Calculated properties

crystal  symmetry  system  functional  remark  result
In<sub>3</sub>Se<sub>4</sub>  #166  point defect Ti<sub>In</sub> (3-fold site), 1 of 12 replaced  HSE06  -  N(E) within ~0.4 eV of E<sub>F</sub> 0.216 states/eV per atom
skutterudite PrFe<sub>4</sub>As<sub>12</sub>  -  neutral point defect As<sub>Fe</sub>, 34-atom host supercell  PBEsol  doubtful  net spin magnetisation per cell 4.604 Bohr magnetons; largest local spin magnetic moment μ<sub>spin</sub> 2.111 Bohr magnetons
Ti3PtC2  P63/mmc  Si substituting for C, 1 in 16  TM  doubtful: it includes the strain energy of another functional's geometry  substitutional energy 3.6 eV
Sc<sub>7</sub>TaAg<sub>4</sub>Zn<sub>4</sub>  #139  intermediate pair  BEEF-vdW  -  N(E) within ~0.4 eV of E<sub>F</sub> 0.929 states/eV per atom
TiMoAlN  #164  neutral point defect V<sub>Mo</sub>, 32-atom host supercell  HSE06  -  N(E) within ~0.4 eV of E<sub>F</sub> 0.282 states/eV per atom
NdTeCl  -  slab cut parallel to the (001) plane, thickness ~8 Å, Se replacing the outermost Te atoms  HSE06  -  calculated E<sub>g</sub> 1.8 eV
CsGdMnSe3  Cmcm  Cl substituting for Se (next to 2 Mn), 1 in 18  r2SCAN  not the ground state  net spin magnetisation per cell 71 Bohr magnetons; largest local spin magnetic moment μ<sub>spin</sub> 7.047 Bohr magnetons
Si3Ge2C  Cmc21  -  PET-MAD-S 1.6 (machine-learned potential)  -  isotropic aggregate V<sub>S</sub> 4.366 km/s; Debye temperature Θ<sub>D</sub> from the average sound velocity 562.1 K
Ni<sub>8</sub>Cu  #139  (1 1 0) facet, d<sub>slab</sub> = 20.8 Å  r2SCAN  -  net magnetization 0.6 μ_B/atom
BaNi<sub>2</sub>As<sub>2</sub>O<sub>8</sub>  #148  -  r2SCAN+rVV10  -  calculated largest E<sub>g</sub> near the Fermi energy 2.746 eV; calculated highest occupied to lowest unoccupied eigenvalue gap 2.746 eV
Zr<sub>3</sub>WN<sub>6</sub>  #36  -  HSE06  -  calculated largest E<sub>g</sub> near the Fermi energy 2.609 eV; calculated highest occupied to lowest unoccupied eigenvalue gap 2.609 eV
Ag<sub>3</sub>AsO<sub>4</sub>  #218  point defect Cd<sub>Ag</sub>, 1 of 12 replaced  HSE06  -  N(E) within ~0.4 eV of E<sub>F</sub> 0.045 states/eV per atom
Ca<sub>3</sub>SnF<sub>2</sub>  #63  neutral point defect V<sub>Sn</sub>, 24-atom host supercell  mTASK  -  net spin magnetisation per cell 2 Bohr magnetons; largest local spin magnetic moment μ<sub>spin</sub> 0.064 Bohr magnetons
Sn<sub>4</sub>GeSe<sub>5</sub>  #79  (1 0 0) facet, d<sub>slab</sub> = 13.9 Å  HISS  -  ionization potential 4.5 eV
Ta<sub>7</sub>Mo  #2  neutral point defect Mo<sub>Ta</sub> (next to 8 Ta), in the tantalum-rich limit, using a cell of 32 atoms  PET-MAD-S 1.6 (machine-learned potential)  -  E<sub>form</sub> -0.1 eV
Cs<sub>2</sub>CuAuI<sub>6</sub>  #139  (1 0 0) facet, d<sub>slab</sub> = 4.0 Å  PBEsol  -  E<sub>vac</sub> − E<sub>CBM</sub> 5.0 eV
V<sub>8</sub>AlGe<sub>2</sub>  #12  -  r2SCAN  -  N(E) within ~0.4 eV of E<sub>F</sub> 0.753 states/eV per atom; G<sub>H</sub> 83.75 GPa; E<sub>VRH</sub> 218.1 GPa; Hill-averaged Poisson ratio 0.302; speed of sound (longitudinal, polycrystalline) 6.766 km/s; isotropic aggregate V<sub>S</sub> 3.604 km/s
Cs<sub>2</sub>NaWF<sub>6</sub>  #225  neutral point defect V<sub>F</sub>, 30-atom host supercell  r2SCAN  doubtful: the average over energy may be far from the value at the Fermi level itself, and can even change the other way  N(E) within ~0.4 eV of E<sub>F</sub> 0.800 states/eV per atom
IrCo<sub>10</sub>Ni<sub>3</sub>  #156  -  SevenNet-0 (machine-learned potential)  -  bulk modulus B 166 GPa
BeAg2SnS4  I-4  (100) surface, 8.4 Å film  HSE06  -  calculated E<sub>g</sub> 2.3 eV
Y3Cu2  Cmmm  (100) surface, 4.4 Å film  optB88-vdW  -  work function Φ 2.6 eV
ScSb5Se3Te6  Cm  -  MACE-MPA-0+D3(BJ) (machine-learned potential)  -  bulk modulus B 31 GPa
CaCu<sub>4</sub>In  #216  point defect Sr<sub>Ca</sub>, 1 of 4 replaced  r2SCAN  -  substitutional energy 0.7 eV
In<sub>4</sub>Ga<sub>4</sub>Te<sub>7</sub>I  #8  two solute atoms near each other  PET-OMAD-S (machine-learned potential)  -  pair interaction energy (negative = attractive) 0.112 eV
In<sub>2</sub>AlN<sub>2</sub>As  #156  neutral point defect V<sub>N</sub> (next to 4 In), 24-atom host supercell  r2SCAN+SOC  -  N(E) within ~0.4 eV of E<sub>F</sub> 0.157 states/eV per atom
Ga<sub>8</sub>RhSe<sub>7</sub>  #6  intermediate pair  r2SCAN  doubtful: it includes the strain energy of another functional's geometry  pair interaction energy (negative = attractive) -0.403 eV
monoclinic InVO<sub>4</sub>  #12  point defect Au<sub>In</sub> (site 1 of 2), 1 of 4 replaced  WC  doubtful: it includes the strain energy of another functional's geometry  substitutional energy 5.6 eV
Nb<sub>5</sub>Ir<sub>7</sub>  #25  point defect Ta<sub>Nb</sub> (site 2 of 3), 20% Ta substitution  TM  -  N(E) within ~0.4 eV of E<sub>F</sub> 0.789 states/eV per atom
Pd<sub>5</sub>Sn  #67  -  PBEsol  without LO-TO splitting  ω<sub>max</sub>(Γ) 222 cm⁻¹
AsO  P-1  -  SCAN+rVV10  -  N(E) within ~0.4 eV of E<sub>F</sub> 0.085 states/eV per atom
Mo₂NbReS₈  Pmm2  arsenic replacing sulfur (next to 1 Mo and 2 Re), sublattice concentration 1/16  PET-MAD-S 1.6 (machine-learned potential)  doubtful: it includes the strain energy of another functional's geometry  substitutional energy 0.7 eV
Hf<sub>3</sub>Au<sub>5</sub>  #123  (1 1 0) facet, d<sub>slab</sub> = 4.9 Å  r2SCAN  -  ⟨d<sub>NN</sub>⟩ 2.777 Å; slab thickness between the outermost nuclei 2.714 Å; minimum interatomic distance 2.739 Å